Calculated properties

o-HfO2 (Pca21) with 6.25 cation % La filled layer by layer into adjacent cation planes stacked along [001] and compensating vacancies at 1.56% of the O positions, unstressed Hf30La2O63 supercell, single-domain, long axis labelled 1, positive 3 along the polarization relative to the fluorite parent phase
functional: r2SCAN+rVV10
remark: not checked against measurements
elastic modulus C44: 90 GPa
elastic modulus C55: 90 GPa
elastic modulus C66: 125 GPa